First-principles data

1. InGaZnO4 in a low-density amorphous state at 5.24 g/cm³, Ga atom (bonded to 4 O; 3.85 Å from the defect) at an O vacancy holding two H (charge +2; as one H on metal and a hydroxyl; the missing O was bonded to 2 Ga and 1 Zn; nearest metals Ga at 1.7 Å, Ga at 1.9 Å, In at 4.0 Å, Ga at 4.0 Å and Zn at 4.2 Å): DFT (r2SCAN) (remark: not checked against measurements; a learned potential made the glass; without the cell's charged background, about 0.2 eV higher per unit of positive charge; with the core hole its sign may differ) initial-state ΔBE(Ga 1s) vs. the Ga mean in the defect-free film 0.09 eV, initial-state Ga 1s core-level binding energy shift relative to the same atom in the defect-free structure 0.04 eV
2. amorphous indium gallium zinc oxide with an atomic ratio of In:Ga:Zn = 1:3:2, Ga atom (neighbours O at 1.81, 1.84, 1.84 and 1.88 Å; nearest metal Zn at 3.08 Å), sample 7, generated by quenching, no defect introduced: DFT (r2SCAN) (remark: not checked against measurements; a learned potential made the glass) initial-state ΔBE(Ga 1s) vs. the Ga mean in the defect-free film 0.07 eV